Crystal	Symmetry	Theory	Remark	Alloy formation enthalpy from the R-3 parent compounds In6WO12 and Al6WO12 [meV per atom]
WIn3Al3O12	No. 146	r2SCAN	doubtful: it includes the strain energy of another functional's geometry	53.67